Calculated properties

At the PBEsol level, GdNiIn2 [Cmcm] shows a ΔEf of -0.50 eV atom⁻¹.

At the HSE06 level, Zn6Cu4PdNi [I4/mmm] shows a ΔEf of -0.22 eV atom⁻¹.

At the PBEsol+D3(BJ) level, Ga2AlP3 [Cm] (Cm order with 50% unlike pairs) shows a ΔEf of -0.39 eV atom⁻¹.

According to SevenNet-0 (machine-learned potential), PbCuF6 [P3] (remark: doubtful: it relaxed to a cell whose proportions differ from the given one's by over 8%) has a ΔEf of -1.73 eV atom⁻¹.

According to LDA, Ag3GeS4 [Pmn2_1] (remark: doubtful: it includes the strain energy of another functional's geometry) has a ΔEf of -0.20 eV atom⁻¹.

According to optB88-vdW, Cd3SbCl3 [Pm-3m] has a ΔEf of -0.80 eV atom⁻¹.

According to LAK, CuCNTe [P6_3mc] has a ΔEf of 0.24 eV atom⁻¹.

According to rSCAN, Mn2SeTe [Pmmn] (remark: not the ground state; doubtful: it includes the strain energy of another functional's geometry) has a ΔEf of -0.64 eV atom⁻¹.

According to r²SCAN, Al3GaBP5 [R3m] has a ΔEf of -0.47 eV atom⁻¹.

At the PBEsol level, Al6Ag2NiRu [Amm2] shows a ΔEf of -0.26 eV atom⁻¹.

According to r²SCAN, Ag2SnSe3 [Cmc21] (remark: doubtful: it includes the strain energy of another functional's geometry) has a ΔEf of -0.27 eV atom⁻¹.

At the PBEsol level, cobalt pyrophosphate [P2_1/c] shows a ΔEf of -1.71 eV atom⁻¹.